[DFT-PBEsol] ordered In0.25Ga0.75P in R3m, under biaxial strain of +3% in the (0001) plane, other dimensions fixed: electron effective mass = 0.08 m0
[DFT-r2SCAN] InBiS2 in P-6m2 (remark: doubtful: it includes the strain energy of another functional's geometry): formation energy per atom = -0.1 eV/atom
[DFT-PBE] MgMnO2 in C2/m, in the CdMnO2 lattice: maximum site-projected spin moment = 4.466 Bohr magnetons
[DFT-r2SCAN] ordered Si0.5Ge0.25Sn0.25 in P3m1: formation energy per atom = 0.2 eV/atom
[DFT-r2SCAN] spinel Y2CdS4, biaxial ε∥ = +3%, (001) plane: mass per unit volume = 3.833 g cm⁻³, average nearest-neighbor distance = 2.637 Å, distance from sulfur to the closest atom in its first coordination shell = 2.600 Å, longest S bond length in the first coordination shell = 2.768 Å, out-of-plane strain normal to (001) = -3.955 % [lab value: unstrained Y2CdS4 (spinel, Fd-3m): density 3.94 g/cm³ (X-ray density)]
[WC] ordered ZnS0.5Se0.5 in P-4m2 (remark: doubtful: it includes the strain energy of another functional's geometry): energy relative to the Cm phase = 3.34 meV/atom
[SevenNet-l3i5 (machine-learned potential)] BaMgOSe in Pm: volume = 24 Å³/atom
[DFT-PBEsol] WGeSi2O8 in C2/m: volume = 9 Å³/atom
[PBE+U] Cs2Rb6VO6 in P63cm: formation energy per atom = -1.6 eV/atom
[PET-OMat-S (machine-learned potential)] Sr3Ni2O5 in Immm, biaxial ε∥ = +1.2%, (100) plane: volume = 14 Å³/atom
[DFT-r2SCAN] ZrNCl, sheet, -0.75% uniaxial strain in its plane, at right angles to a shortest lattice vector: theoretical direct gap Eg,dir = 2.468 eV
[PBE+D3(BJ)] ZrTe5 in Cmcm, +1% uniaxial strain along [100]: longest Te bond length in the first coordination shell = 3.504 Å, mean strain normal to the load axis = -0.191 %